Comparing methods with experiment: density

### HfGeSe (P4/nmm)
| source | value | notes |
|---|---|---|
| expt. | 9.8 g/cm³ | tetragonal, X-ray density from lattice parameters |
| GGA-PBE | 9.56 g/cm³ | calculated |
| r²SCAN | 9.71 g/cm³ | calculated |
| GGA-PBEsol | 10 g/cm³ | calculated |

### beta-Cr2N (P-31m)
| source | value | notes |
|---|---|---|
| expt. | 6.51 g/cm³ | X-ray density |
| GGA-PBEsol | 6.99 g/cm³ | calculated |
| GGA-PBE | 6.68 g/cm³ | calculated |
| r²SCAN | 6.896 g/cm³ | calculated |

### Sr3GaSb3 (P21/c)
| source | value | notes |
|---|---|---|
| expt. | 4.92 g/cm³ | monoclinic, from X-ray cell |
| r²SCAN+rVV10 | 4.93 g/cm³ | calculated |

### Th2S3 (Pnma)
| source | value | notes |
|---|---|---|
| expt. | 7.87 g/cm³ | given as specific gravity |
| expt. | 7.88 g/cm³ | theoretical density |
| GGA-PBE | 7.98 g/cm³ | calculated |
| r²SCAN+rVV10 | 8.02 g/cm³ | calculated |
| r²SCAN | 7.92 g/cm³ | calculated |

### jacutingaite (HgPt2Se3)
| source | value | notes |
|---|---|---|
| expt. | 10.9 g/cm³ | jacutingaite, synthetic |
| r²SCAN | 10.64 g/cm³ | calculated |
| LDA | 11.32 g/cm³ | calculated |
| GGA-PBE | 10.34 g/cm³ | calculated |

### rock-salt YbS (Fm-3m)
| source | value | notes |
|---|---|---|
| expt. | 7.38 g/cm³ | - |
| GGA-PBE | 7.548 g/cm³ | calculated |
| r²SCAN | 7.94 g/cm³ | calculated |
| HSE06 | 7.33 g/cm³ | calculated |

### Pb(OH)Br (Pnma)
| source | value | notes |
|---|---|---|
| expt. | 6.721 g/cm³ | rhombic (laurionite-type, bromolaurionite), single crystal, 292 K, printed as specific gravity |
| r²SCAN | 6.55 g/cm³ | calculated |
| r²SCAN+rVV10 | 6.75 g/cm³ | calculated |

### LiDyP4O12 (C2/c)
| source | value | notes |
|---|---|---|
| expt. | 3.642 g/cm³ | single crystal, 298 K, single-crystal X-ray diffraction |
| r²SCAN | 3.66 g/cm³ | calculated |

### Ca2FeAl2HSi4BO16 (P-1)
| source | value | notes |
|---|---|---|
| expt. | 3.3 g/cm³ | axinite |
| expt. | 3.324 g/cm³ | axinite, X-ray |
| r²SCAN+U | 3.32 g/cm³ | calculated |

### MgTi2O4 (Fd-3m)
| source | value | notes |
|---|---|---|
| expt. | 4.05 g/cm³ | spinel, pycnometry |
| GGA-PBEsol | 4.084 g/cm³ | calculated |
| r²SCAN | 4.01 g/cm³ | calculated |

### CoTe (P63/mmc)
| source | value | notes |
|---|---|---|
| expt. | 8.77 g/cm³ | B8 |
| expt. | 8.8 g/cm³ | hexagonal, 298 K |
| GGA-PBEsol | 9.268 g/cm³ | calculated |
| r²SCAN | 8.3 g/cm³ | calculated |
| GGA-PBE | 8.825 g/cm³ | calculated |

### α-FeMoO4 (C2/m)
| source | value | notes |
|---|---|---|
| expt. | 4.368 g/cm³ | β (MnMoO4 type, monoclinic), X-ray density |
| r²SCAN+U | 4.62 g/cm³ | calculated |